Calculated properties

Compound & Symmetry & System & Method & Remark & Result \\
\hline
C15 Rh$_2$Sr & - & (111) slab & DFT (PBE) & - & surface energy γ 1.06 J m-2 \\
rhombohedral UCdO$_4$ & - & - & r²SCAN+rVV10 & - & magnetization M 0.00 μ_B/atom \\
Tl$_2$CsF$_3$ & P2$_1$/m, monoclinic & - & HSE06 hybrid DFT & - & theoretical energy gap 3.80 eV \\
ErNi2Ge2 & I4/mmm, no. 139 & - & r2SCAN meta-GGA & 4f moments left out & magnetization M 0.00 μ_B/atom \\